DFT results

LiHg2InSe2S2 [P-4], superlattice period 2 + 2 | DFT (PBEsol) | volume 25.6 Å³ per atom
Nb2Ir2SiGe [P-6m2] | DFT (PBEsol) | density of states within about 0.4 eV of the Fermi level 0.351 states/eV per atom | shear modulus (Hill average) 108.0 GPa | Young's modulus (Hill average) 283.6 GPa | elastic constant C11 434.9 GPa | elastic constant C12 261.9 GPa | elastic constant C13 116.0 GPa
CuAl2-type Ta2Ni | SCAN+rVV10 | reflectance at 589 nm 59.28 % | refractive index at 589 nm 3.406 | extinction coefficient at 589 nm 3.748 | refractive index at 193 nm 1.843 | extinction coefficient at 193 nm 2.509
ordered ZrIn0.5Al0.5 [Cmmm] | DFT (PBEsol) | reflectance at 589 nm 48.03 % | refractive index at 589 nm 3.082 | extinction coefficient at 589 nm 2.657 | refractive index at 193 nm 1.422 | extinction coefficient at 193 nm 2.921
Hf2Ti2In [Pmmm], superlattice period 1 + 1 | r2SCAN meta-GGA | mean distance from Hf to its 12 nearest neighbours 3.060 Å
SnPbMg2Se2Te2 [P3m1], 1 + 1 superlattice | AM05 | hole mass (harmonic mean over directions) 0.504 m_e
Au2MnRhS4 [P2/c], 2 + 2 superlattice | DFT (PBEsol) | volume 17.3 Å³ per atom
Cu5Al [P-62m] | mBEEF | calculated band gap 0.00 eV